Computed values

Formula, Method, Result
Nb₂Se₃(101̄) [P2₁/m]/Cr₂AlC(0001) [P6₃/mmc], r2SCAN+rVV10, ideal work of separation 2.30 J/m2; shortest nearest-neighbor distance across the interface 2.34 angstrom; contact potential difference (CPD) 0.0920 eV
InAs/Al0.8125Ga0.1875As0.25Sb0.75 on InP(001), HSE06 + SOC, barrier height for electrons going from InAs to Al₀.₈₁₂₅Ga₀.₁₈₇₅As₀.₂₅Sb₀.₇₅ 1.12 eV; barrier height for holes going from InAs to Al₀.₈₁₂₅Ga₀.₁₈₇₅As₀.₂₅Sb₀.₇₅ -0.184 eV; calculated bandgap of InAs 0.319 eV; calculated bandgap of Al₀.₈₁₂₅Ga₀.₁₈₇₅As₀.₂₅Sb₀.₇₅ 1.26 eV